Formula & Space group & Case & Functional & Remark & Result \\
\hline
InSb3S2Te4 & P1 & - & OFR2 & - & CBM effective mass 0.30 m₀ \\
MoPt9Cu2 & No. 123 & V_Pt× (site 3 of 4), periodic cell with 48 atoms & r2SCAN meta-GGA & - & mean radial displacement of the defect's first coordination shell (positive outward) -0.047 Å; maximum host-atom displacement 0.054 Å \\
Bi4SnSiO10 & No. 8 & - & optB88-vdW & - & direction-averaged hole mass mh (harmonic mean) 1.436 m₀ \\
K2CdSn & No. 63 & V_Sn×, periodic cell with 32 atoms & r2SCAN meta-GGA & doubtful: the moment doesn't fit the electron count, so bands are partly filled on this k-mesh & cell spin magnetic moment 0.746 μB; maximum local spin moment 0.048 μB \\
HfPt2S3Se3 & No. 156 & Br_S (site 1 of 3), sublattice concentration 1/12 & r2SCAN+D3(BJ) & doubtful & cell spin magnetic moment 1 μB; maximum local spin moment 0.165 μB \\
SrYAuSe3 & No. 11 & - & DFT (PBEsol) & - & VRH shear modulus G 21.15 GPa; VRH-averaged elastic modulus E 55.50 GPa; polycrystalline Poisson's ratio ν (Hill average) 0.312; longitudinal wave velocity of the polycrystalline aggregate 3.387 km/s; transverse wave speed cT in a polycrystalline solid 1.770 km/s \\
ScSbSe3 & - & Ge_Sb in a sheet, sublattice concentration 1/4 & DFT-LDA & doubtful: it includes the strain energy of another functional's geometry & substitution energy E_sub 0.2 eV \\
ScTi5N6 & No. 12 & S_N (site 2 of 2), sublattice concentration 1/24 & r2SCAN meta-GGA & - & a-axis lattice constant 5.274 Å; unit-cell parameter b 9.129 Å; c-axis lattice parameter 5.280 Å; average of the 6 shortest interatomic distances from the doping site 2.355 Å; volumetric strain based on volume per atom 2.526 % \\
BaSr2CaTe4 & No. 10 & Bi_Te (next to 2 Ba, 1 Ca and 3 Sr), sublattice concentration 1/16 & r2SCAN+rVV10 & - & cell spin magnetic moment 1 μB; maximum local spin moment 0.499 μB \\
GdIr2Si2 & I4/mmm & (100) surface, 4.0 Å film & PBEsol+SOC & not the ground state & DOS near EF (about ±0.2 eV) 0.857 states/eV per atom; maximum local spin moment 6.716 μB; maximum absolute m_orb over all atomic sites 0.112 μB \\
Hf2Mn3Ga & No. 194 & Al_Ga, sublattice concentration 1/6 & mBEEF & - & DOS near EF (about ±0.4 eV) 0.847 states/eV per atom \\
ordered VW2.5Mo2.5 & No. 12 & - & HSE06 hybrid DFT & - & DOS near EF (about ±0.4 eV) 0.362 states/eV per atom \\